First-principles data

Calculations on the (11-20) surface of Ga2In3As5 in R3m (6.3 Å film) with DFT-r2SCAN yield a specific surface energy of 0.6 J m⁻².

With DFT-PBE, we obtain for the neutral Ag_Ti defect in AuAgTi6 in No. 225 (periodic cell with 32 atoms) a mean radial displacement of the defect's first coordination shell (positive outward) of -0.003 Å and a displacement d_max of the most displaced host atom of 0.010 Å.

With DFT-PBE, we obtain for MnP-type NiGe (010) (5.2 Å thick film) a density of electronic states g(E) within roughly 0.4 eV on either side of the Fermi level of 0.575 states/eV per atom.

Calculations on the neutral V_Cr defect in CrMo2TaN4 in No. 156 (32-atom supercell, elemental reference states) with AM05 (remark: doubtful: it includes the strain energy of another functional's geometry) yield a ΔE_f of 0.8 eV.